{"compound": "cubic BaF2", "space_group": "Fm-3m", "method": "rev-vdW-DF2", "remark": "doubtful", "softest optical mode frequency at q = 0 (negative if unstable) [1/cm]": 197.0}
{"compound": "CRh₃Y", "space_group": "Pm3̄m, cubic", "method": "LDA", "softest optical mode frequency at q = 0 (negative if unstable) [1/cm]": 108.7}
{"compound": "niobium diselenide", "system": "atomically thin sheet, in-plane uniaxial ε = +1.5%, ⊥ shortest lattice translation, other dimensions kept constant", "method": "optB88-vdW", "softest optical mode frequency at q = 0 (negative if unstable) [1/cm]": 120.6}
{"compound": "As₆Ga₅In", "space_group": "P3m1, trigonal", "system": "uniaxial ε_[0001] = -3%, ε⊥ = 0", "method": "GFN1-xTB (tight binding)", "softest optical mode frequency at q = 0 (negative if unstable) [1/cm]": 13.22}
{"compound": "CGeSi₂", "space_group": "I4̄2d, tetragonal", "system": "biaxially strained by +1.5% in the (100) plane", "method": "LDA", "softest optical mode frequency at q = 0 (negative if unstable) [1/cm]": 156.1}
{"compound": "In2GaAsSb2", "space_group": "Pm", "method": "PET-MAD-S 1.6 (machine-learned potential)", "softest optical mode frequency at q = 0 (negative if unstable) [1/cm]": 35.82}
{"compound": "GaLiP₂Sr", "space_group": "I4̄m2, tetragonal", "system": "under uniaxial strain of -2% in the [110] direction", "method": "PBEsol", "softest optical mode frequency at q = 0 (negative if unstable) [1/cm]": 74.04}
{"compound": "ordered Sc₀.₇₅Al₀.₂₅N", "space_group": "Cmmm, orthorhombic", "method": "CHGNet 0.3.0 (machine-learned potential)", "softest optical mode frequency at q = 0 (negative if unstable) [1/cm]": -32.54}